{"compound": "Sc2Ti13Re4Os2B18", "space_group": "Cmmm", "method": "GGA-PBEsol", "volume [Å³ per atom]": 11}
{"compound": "Zr12O13", "space_group": "C2", "method": "r²SCAN", "volume [Å³ per atom]": 13}